{"formula": "ordered Mg0.2Zn0.8Se", "sg": "I-4, No. 82", "xc": "DFT-r2SCAN", "ΔE_f [eV atom⁻¹]": -0.96}
{"formula": "AlN", "sg": "P4_2/mnm, No. 136", "xc": "M06-SX", "calculated bandgap [eV]": 5.61, "experiment": "AlN (phase not stated): band gap 6.2 eV (298 K, second group's measurement, ±0.1 eV, optical absorption)"}
{"formula": "In8S2Se3Te3", "sg": "Pm, No. 6", "case": "neutral sulfur-on-selenium antisite (S_{Se}) (site 3 of 3), 32-site supercell, all Δμ = 0 relative to the elemental phases", "xc": "r2SCAN+D3(BJ)", "defect formation enthalpy ΔH_f [eV]": -0.16}
{"formula": "AgCu2Ru", "case": "(11-20)-cut slab, ~8 Å thick, outermost Ag replaced by Rh", "xc": "DFT-HSE06", "calculated bandgap [eV]": 0.00}
{"formula": "Au13Pd3", "sg": "Amm2, No. 38", "case": "neutral vacancy on the gold sublattice (V_{Au}) (site 3 of 7), supercell size: 32 atoms, chemical potential limit: Pd-rich", "xc": "r2SCAN+D3(BJ)-ATM", "defect formation enthalpy ΔH_f [eV]": 0.83}
{"formula": "As3Cd2KMg2", "sg": "R-3m, No. 166", "case": "neutral vacancy on the arsenic sublattice (V_{As}) (4-fold site), periodic cell with 32 atoms", "xc": "AM05", "remark": "doubtful", "total magnetization of the cell [μB]": 0.490, "largest atomic spin magnetic moment [μB]": 0.031}
{"formula": "AgBaGe2Mg", "sg": "I-4m2, No. 119", "xc": "DFT-r2SCAN", "density of states within about 0.2 eV of the Fermi energy [states/eV per atom]": 0.256}
{"formula": "BeSe4Zn3", "sg": "I-42m, No. 121", "xc": "DFT-HSE06", "calculated bandgap [eV]": 2.97}
{"formula": "Nb5Si3", "sg": "Fmmm, No. 69", "case": "gold dopant on a niobium site (Au_{Nb}) (11-fold site), 1 out of 20", "xc": "rev-vdW-DF2", "density of states within about 0.4 eV of the Fermi energy [states/eV per atom]": 0.436}
{"formula": "K2CdSnS4", "sg": "C2", "case": "neutral K interstitial, 32-atom cell, from the pure elements", "xc": "DFT (LDA)", "remark": "doubtful: it includes the strain energy of another functional's geometry", "defect formation enthalpy ΔH_f [eV]": -0.79}
{"formula": "C7GeSi8", "sg": "Amm2, No. 38", "case": "neutral germanium-on-silicon antisite (Ge_{Si}) (site 1 of 4), 32-site supercell, all Δμ = 0 relative to the elemental phases", "xc": "DFT-r2SCAN", "defect formation enthalpy ΔH_f [eV]": 0.99}
{"formula": "NaCuF3", "sg": "Pnma", "xc": "TASK", "largest atomic spin magnetic moment [μB]": 0.776}
{"formula": "Cl3Cs2F2Zn", "sg": "Amm2, No. 38", "xc": "DFT-PBEsol", "V/N [Å^3/atom]": 26.1}
{"formula": "AlCuV", "sg": "P4/nmm, No. 129", "xc": "DFT (LDA)", "remark": "doubtful: it includes the strain energy of another functional's geometry", "ΔE_f [eV atom⁻¹]": -0.19}
{"formula": "AlLa2Rh3", "sg": "R-3m, No. 166", "case": "neutral vacancy on the lanthanum sublattice (V_{La}), 24-site supercell, all Δμ = 0 relative to the elemental phases", "xc": "DFT-HSE06", "remark": "doubtful: it includes the strain energy of another functional's geometry", "defect formation enthalpy ΔH_f [eV]": 2.11}
{"formula": "Nb8B4Sn2SeS", "sg": "Imm2", "xc": "SevenNet-l3i5 (machine-learned potential)", "V/N [Å^3/atom]": 15.8}